DFT results

the Ba2Ir3O8(1 1 0) surface (space group C2/m) (16.7 Å thin film) was studied in SG4, where its D(E) averaged from about 0.2 eV below to about 0.2 eV above EF equals 0.546 states/eV per atom.

Within MACE-MPA-0 (machine-learned potential), a neutral vacancy on the Ga sublattice (V_Ga) (next to 1 Fe, 9 Ga and 1 Mn) in MnFeGa12 (space group Amm2) (28-atom supercell, elemental reference states) (remark: doubtful: a label or description may not fit the structure that was computed) is found to have a formation energy of -0.12 eV.

Ti2PS2 (space group R-3m) was studied in vdW-DF3-opt2, where its volume equals 17.4 Å³ per atom.

Sc7CoBr12 (space group R-3) was studied in HSE, where its computed largest eigenvalue gap in the neighborhood of the Fermi level equals 1.925 eV and its computed HOMO-LUMO gap equals 0.848 eV.

Within r²SCAN, a neutral Zr-on-Ti antisite defect (Zr_Ti) (site 2 of 2) in HfZrTiN3 (space group P2/m) (24-atom host supercell) is found to have a D(E) averaged from about 0.4 eV below to about 0.4 eV above EF of 0.332 states/eV per atom.

Cs2LiAlH6 (space group Fm-3m) was studied in GGA-PBEsol, where its volume equals 14.3 Å³ per atom.

Within r²SCAN, a neutral vacancy on the Nb sublattice (V_Nb) (site 4 of 5) in TaNb7P8 (space group Amm2) (32-atom host supercell) is found to have a computed HOMO-LUMO gap of 0.000 eV.

Within r²SCAN, RuRh2Co (space group R-3m) is found to have an E_f of 0.07 eV atom⁻¹.

Within HSE, NaZn2GaO4 (space group I-42m) is found to have an E_f of -1.73 eV atom⁻¹.

Pt incorporated on the Sn sublattice (Pt_Sn) in Cu2ZnSnS4 (space group I-42m) (1/4 substitution) was studied in r²SCAN+SOC (remark: doubtful: it includes the strain energy of another functional's geometry), where its substitutional energy equals 1.74 eV.

A free-standing 2D crystal of Sb4S3Te3 (space group P2/m) (2 ML) was studied in vdW-DF-cx, where its VBM depth below vacuum equals 5.02 eV.

Within HSE, a neutral Zn vacancy in ZnAs2 (space group I4122) (24-atom cell, As-rich) (remark: doubtful: it includes the strain energy of another functional's geometry) is found to have a formation energy of 2.19 eV.

Within GGA-PBEsol, P incorporated on the O sublattice (P_O) (site 2 of 4) in CaYO4 (space group Cm) (doped with 6.25% phosphorus) is found to have a D(E) averaged from about 0.4 eV below to about 0.4 eV above EF of 0.532 states/eV per atom.

P incorporated on the C sublattice (P_C) (site 4 of 5) in GeC (space group P3m1) (1/15 substitution) was studied in r²SCAN, where its computed largest eigenvalue gap in the neighborhood of the Fermi level equals 1.918 eV and its computed HOMO-LUMO gap equals 0.000 eV.

Within DD-RSH-CAM, Ga substituting for Al in Sr2AlNbO6 (space group Fm-3m) (1 in 4) is found to have a computed largest eigenvalue gap in the neighborhood of the Fermi level of 5.930 eV and a computed HOMO-LUMO gap of 5.930 eV.

Within r²SCAN, orthorhombic EuF3 is found to have a max. atomic spin moment ms of 5.964 μB.

CoNi (space group P-6m2) was studied in BEEF-vdW, where its volume equals 11.0 Å³ per atom.

the LaSe2(0 0 1) surface (space group P2_1/c) (12.6 Å thin film) was studied in GGA-PBEsol, where its VBM depth below vacuum equals 4.63 eV.

Within r²SCAN, Rb2LiVCl6 (space group R-3m) is found to have an a-axis lattice constant of 7.041 Å and a unit-cell edge length c of 34.95 Å.

Hf8Al2C3N3 (space group P-3m1) was studied in GGA-PBEsol, where its D(E) averaged from about 0.4 eV below to about 0.4 eV above EF equals 0.251 states/eV per atom.

Within r²SCAN, a neutral vacancy on the Al sublattice (V_Al) in Ca5Mg4Al (space group P4/mmm) (40-atom supercell, elemental reference states) is found to have a formation energy of 0.72 eV.

Within GGA-PBEsol, In3Ga2AsSb4 (space group C2) is found to have a computed HOMO-LUMO gap of 0.000 eV.

the Au2AgZn4(10-11) surface (space group R-3m) (11.1 Å thin film) was studied in HSEsol, where its computed energy band gap equals 0.00 eV.

La6In2Au10Ag3Ga9 (space group C2) (intermediate pair) was studied in PET-MAD-S 1.6 (machine-learned potential) (remark: doubtful), where its pair interaction energy (negative = attractive) equals 0.078 eV.

Within HSE, the FeNiZn2(1 1 0) surface (space group P4/mmm) (3.7 Å thin film) is found to have a computed energy band gap of 0.00 eV.

Within r²SCAN+D3(BJ)-ATM, the MgY2(0 0 1) surface (space group Cmcm) (10.8 Å thin film) is found to have a work function Φ of 3.47 eV.

Within HISS, Pd substituting for Si in β-Si3N4 (space group P63/m) (1 in 18) is found to have a computed largest eigenvalue gap in the neighborhood of the Fermi level of 3.054 eV, a computed HOMO-LUMO gap of 2.201 eV, a net spin magnetic moment per cell of 2 μB and a max. atomic spin moment ms of 0.733 μB. Experimentally, undoped Si3N4 (γ, spinel, Fd-3m) has a band gap of 5.05 eV.

Ba5SrTiO8 (space group Immm) was studied in HSEsol, where its computed energy band gap equals 3.41 eV.

Within HISS, La incorporated on the Ba sublattice (La_Ba) in Ba2Mg6In (space group C2/m) (1/8 substitution) is found to have a D(E) averaged from about 0.4 eV below to about 0.4 eV above EF of 0.498 states/eV per atom.

A neutral Sc-on-Ir antisite defect (Sc_Ir) (4-fold site) in Sc2Ir5B2Si (space group P4/mbm) (40-atom host supercell) was studied in optB88-vdW, where its D(E) averaged from about 0.4 eV below to about 0.4 eV above EF equals 0.288 states/eV per atom.

Si incorporated on the Ga sublattice (Si_Ga) (4-fold site) in YAu2Ga2 (space group Cmme) (1/12 substitution) was studied in HSE, where its substitutional energy equals 0.46 eV.

Within HSEsol, KTaO3 (space group Amm2) (remark: doubtful) is found to have a directionally averaged hole effective mass (harmonic mean) of 1.378 m₀.